Task: estimate the OFR2 result for manganese at the rhodium position in TaRhO4 [P2/c, monoclinic] (site fraction 1/4) (remark: doubtful: it includes the strain energy of another functional's geometry).
Answer: substitutional energy -2.39 eV

Task: estimate the r2SCAN+D4 result for phosphorus at the nitrogen position in MgSr3N [R-3m, rhombohedral] (site fraction 1/7).
Answer: substitutional energy -0.86 eV

Task: estimate the rSCAN result for Sc substituting for Lu in LuVO4 [C2/c] (1 in 4) (remark: doubtful: it includes the strain energy of another functional's geometry).
Answer: substitutional energy 0.79 eV

Q: What does r²SCAN give for boron at the silicon position in HgCu2SiS2Se2 [C2, monoclinic] (site fraction 1/4)?
A: The substitutional energy is 1.19 eV.

Task: estimate the r2SCAN+rVV10 result for Cr substituting for Ge (6-fold site) in titanite-type CaGe2O5 [C2/c] (1 in 8).
Answer: substitutional energy -0.85 eV

Q: What does PBEsol give for copper at the iron position in AlFeRu2 [R-3m, rhombohedral] (site fraction 1/8)?
A: The substitutional energy is 0.74 eV.

Task: estimate the BEEF-vdW result for zinc at the gallium position (next to 1 Au and 2 Ga) in Ga4Au2Sc3 [C2/m, monoclinic] (site fraction 1/16) (remark: doubtful: it includes the strain energy of another functional's geometry).
Answer: substitutional energy 0.15 eV

Q: What does PBEsol give for Sc substituting for Y in YRuSn3 [I4mm] (1 in 5)?
A: The substitutional energy is 1.12 eV.

Task: estimate the PBEsol result for rhenium at the vanadium position in tetragonal scheelite bismuth vanadate (site fraction 1/4) (remark: doubtful).
Answer: substitutional energy 4.24 eV

Task: estimate the SevenNet-l3i5 (machine-learned potential) result for lead at the silicon position in GaPtSi [F-43m, cubic] (site fraction 1/8).
Answer: substitutional energy 1.08 eV

Task: estimate the LDA result for Rh substituting for Pt (site 2 of 2) in HfSnPt2Se8 [P2/m] (1 in 4) (remark: doubtful: it includes the strain energy of another functional's geometry).
Answer: substitutional energy -0.12 eV

Task: estimate the SevenNet-l3i5 (machine-learned potential) result for hafnium at the scandium position in BiScMg2O6 [R3, rhombohedral] (site fraction 1/7).
Answer: substitutional energy -1.50 eV

Task: estimate the r2SCAN+SOC result for titanium at the gold position in A15 AuV3 (site fraction 1/8).
Answer: substitutional energy -0.01 eV

Q: What does r2SCAN+SOC give for lithium at the silver position in InAg [P6/mmm, hexagonal] (site fraction 1/18) (remark: doubtful: it includes the strain energy of another functional's geometry)?
A: The substitutional energy is -0.59 eV.

Task: estimate the PBEsol result for silicon at the boron position in InSrB2O6 [R-3, rhombohedral] (site fraction 1/8).
Answer: substitutional energy -1.86 eV

Task: estimate the PET-OMAD-S (machine-learned potential) result for tin at the selenium position (site 1 of 4) in 4Hc-tantalum diselenide (site fraction 1/24) (remark: doubtful: it includes the strain energy of another functional's geometry).
Answer: substitutional energy 2.02 eV

Task: estimate the r²SCAN result for tin at the germanium position in CdAg2GeS4 [Pna21, orthorhombic] (site fraction 1/4).
Answer: substitutional energy -0.05 eV

Task: estimate the r2SCAN+rVV10 result for tin at the gallium position (site 2 of 2) in Al4Ga3BN8 [Cm, monoclinic] (site fraction 1/12) (remark: doubtful: it includes the strain energy of another functional's geometry).
Answer: substitutional energy 3.79 eV

Q: What does HSE06 give for thallium at the indium position in HInO2 [P213, cubic] (site fraction 1/8)?
A: The substitutional energy is 2.66 eV.

Q: What does PET-OMat-S (machine-learned potential) give for Ga substituting for B (9-fold site) in ZrNbB2 [C2] (1 in 14)?
A: The substitutional energy is 1.90 eV.

Q: What does LDA give for In substituting for Si in ZrPtSi [Pnma] (1 in 8) (remark: doubtful: it includes the strain energy of another functional's geometry)?
A: The substitutional energy is 2.31 eV.

Task: estimate the r2SCAN+SOC result for gold at the platinum position (4-fold site) in Al4PdPt3Ca2 [P-4m2, tetragonal] (site fraction 1/12) (remark: doubtful: it includes the strain energy of another functional's geometry).
Answer: substitutional energy 0.99 eV

Task: estimate the LDA result for Ta substituting for W (site 1 of 2) in W2VSnS8 [Cm] (1 in 4) (remark: doubtful: it includes the strain energy of another functional's geometry).
Answer: substitutional energy -0.78 eV

Q: What does HSE06 give for Ge substituting for As in Ni5SiAs [P4/mmm] (1 in 4) (remark: doubtful: it includes the strain energy of another functional's geometry)?
A: The substitutional energy is 0.06 eV.